Formula; Symmetry; Case; Method; Mean atomic volume [Å³/atom]
CdAl2CSi; P3m1, trigonal; under 3 GPa; PW91; 17.0